[LAK ΔSCF on r2SCAN geometries] a-GaZnO (Ga:Zn = 2:1), O atom (neighbours Ga at 1.90 Å (which has 4 O), Ga at 1.94 Å (4 O), Zn at 2.00 Å (4 O); 1.95 Å from the defect) at an O vacancy (charge +2; the missing O was bonded to 2 Ga and 1 Zn; nearest metals Zn at 1.8 Å, Ga at 2.1 Å, Ga at 2.6 Å, Zn at 3.0 Å and Ga at 3.3 Å) (remark: not checked against measurements; a learned potential made the glass; without the cell's charged background, about 0.2 eV higher per unit of positive charge): O 1s core-level shift (CLS) from the mean O binding energy in the pristine film = 0.86 eV
[r2SCAN] amorphous indium gallium zinc oxide with an atomic ratio of In:Ga:Zn = 1:2:1, Ga atom (bonded to 4 O; 3.43 Å from the defect) at interstitial H (charge -1; as H on metal; nearest metals Ga at 1.5 Å, Zn at 2.3 Å, Ga at 3.1 Å, Ga at 3.2 Å and Ga at 3.2 Å) (remark: not checked against measurements; a learned potential made the glass; usually not the lowest form at this charge; without the cell's charged background, about 0.2 eV higher per unit of positive charge; with the core hole its sign may differ): initial-state gallium 1s core-electron binding energy minus its mean value in the film without defects = -0.03 eV, initial-state Ga 1s core-level binding energy shift relative to the same atom in the defect-free structure = 0.17 eV
[LAK on r2SCAN geometries] amorphous In-Zn oxide (In:Zn = 5:1), In atom (bonded to 4 O at 2.01 to 2.15 Å), defect-free, quenched sample 3 (remark: such values missed their lab check, which had only other elements; a learned potential made the glass): ¹¹⁵In NMR quadrupolar coupling parameter C_Q = -373 MHz
[LC-ωPBE-D3(BJ)/SMD//B3LYP-D4] aqueous HF2⁻ scission of the Si-O bond of Si(OH)2-O within the cyclic cluster Si(OH)2O(SiH2O)4, a SiO2 model, microsolvated by 3 extra waters, 1 mol/L etchant, associative route (remark: this method missed its lab check; rough, as its top isn't a saddle): ΔG‡ at 25 °C (maximum rise in G from the reactants or any prior minimum) = 45.7 kJ/mol, common logarithm of the transition-state theory (TST) rate per bond per second in 1 molar etchant at 25 °C = 4.8
[PBE0-D3(BJ)/SMD//B3LYP-D4] Sn–N bond scission by H3PO4(aq) in the Sn(OH)3-NHSn(OH)3 cluster model of an oxidized Sn nitride surface, 3 extra explicit H2O, [etchant] = 1 M, incoming ligand coordinates to the metal first (remark: this method missed its lab check; includes the metal's uptake of water; the metal may hold too few waters; forms with a further bridge, which can be much lower, were left out): relative Gibbs energy of the pre-reactive complex (25 °C, separated reactants as zero) = -102.8 kJ/mol, relative Gibbs energy of TS1 (Sn-O bond forming and H transfer, 25 °C, separated reactants taken as zero) = -91.4 kJ/mol, relative Gibbs energy of the post-reaction complex (25 °C, separated reactants as zero) = -135.2 kJ/mol
[G0W0@ωB97X-D3(BJ)//ωB97X-D3(BJ)] gaseous CuH(acac), name: (acetylacetonato)hydridocopper (remark: not checked against measurements): ionization energy of occupied level 1, counted from the highest, degenerate levels grouped = 9.0 eV, ionization energy of occupied level 2, counted from the highest, degenerate levels grouped = 9.4 eV, ionization energy of occupied level 3, counted from the highest, degenerate levels grouped = 9.9 eV, ionization energy of occupied level 4, counted from the highest, degenerate levels grouped = 10.4 eV, ionization energy of occupied level 5, counted from the highest, degenerate levels grouped = 10.9 eV, ionization energy of occupied level 6, counted from the highest, degenerate levels grouped = 11.3 eV
[r2SCAN+rVV10] GeS2 glass, one CH4 molecule, at the TS, bottleneck of one cell, d(center–nearest atom) = 2.3 Å in the unperturbed host, guest–host d_min = 2.63 Å for H···S (remark: a learned potential made the glass; the top is approximate, as no saddle converged): harmonic wavenumber ν̃ of the 13th highest guest mode in a rigid glass matrix = 210 cm-1, harmonic wavenumber ν̃ of the 14th highest guest mode in a rigid glass matrix = 130 cm-1
[r2SCAN-D4/SMD//B3LYP-D4] aqueous oxidation of the Si-Si bond of Si(OH)3-SiH2BH3⁻ (a cluster model of boron-doped silicon) by peracetic acid, 1 M etchant plus 3 more explicit water molecules, one-step oxidation channel, not the lowest channel identified (remark: this method missed its lab check): ΔG‡ at 25 °C (maximum rise in G from the reactants or any prior minimum) = 57.8 kJ/mol
[TASK] Ga vacancy with added 2 H near the interface of pseudomorphic Al0.25Ga0.75N on GaN(0001), 4.2 Å into the Al0.25Ga0.75N from interface 1, the Ga face, (0001), of GaN against Al0.25Ga0.75N (remark: one site in one model; shallow levels aren't counted; a broken-symmetry spin state): lowest-energy charge state with the Fermi level at the GaN valence band edge = 1 e, stable defect charge state at EF = EC of GaN = -1 e
[r2SCAN ΔSCF on r2SCAN+rVV10 geometries] amorphous SiO2 with a surface OH density of 4.1 nm⁻², C atom (in a molecule with no bond to the surface; bonded to 3 H and C; one of 2 alike) of intact adsorbed HNEt2, areal coverage of 0.69 per square nanometer (remark: not checked against measurements; one small patch, and a learned potential made the glass; the surface is metastable, as it has a lower form; at best metastable, as a reacted form is lower): core-level C 1s binding-energy shift (relative to C bonded to 3 H and C in gaseous HNEt2) = -0.46 eV, initial-state part of the C 1s shift (relative to C bonded to 3 H and C in gaseous HNEt2) = 0.41 eV, final-state (screening) part of the C 1s shift (relative to C bonded to 3 H and C in gaseous HNEt2) = -0.87 eV
[ωB97M-V/SMD//B3LYP-D4] aqueous cleavage of the Si-O bond of Si(OH)3-OPO(OH)2 (a cluster model of phosphosilicate glass) by two HF, extra explicit H2O: 3, etchant: 1 mol/L, preassociated, mechanism: associative (remark: this method missed its lab check): ΔG‡ at 25 °C (maximum rise in G from the reactants or any prior minimum) = 28.7 kJ/mol, per-bond log10 TST rate (rate in s⁻¹) for 1 M preassociated etchant at T = 25 °C = 7.8
[harmonic transition-state theory on optB88-vdW//rev-vdW-DF2] reaction SiCH3* + H* → CH4* + Si* on Si/Ti-terminated C54-TiSi2(131) (axes a < b < c) (remark: the same calculation in rev-vdW-DF2 missed its lab check on barriers): log10 of the site-normalized forward rate constant in s⁻¹ at unit coverages, 200 °C = -10.0, log10 of the site-normalized forward rate constant in s⁻¹ at unit coverages, 300 °C = -5.9, log10 of the site-normalized forward rate constant in s⁻¹ at unit coverages, 400 °C = -3.0, log10 kb (s⁻¹ per site, unit coverages) at 300 °C = -8.1